Calculated properties

MnCoNi in I4mm, tetragonal was studied in PET-OMat-S (machine-learned potential), where its elastic constant C44 equals 159.4 GPa, its highest zone-centre vibration of the computed cell equals 287.7 cm⁻¹, its Poisson's ratio (Hill average) equals 0.087, its longitudinal speed of sound in a polycrystal equals 5.156 km/s, its transverse speed of sound in a polycrystal equals 3.467 km/s and its elastic Debye temperature equals 512.9 K.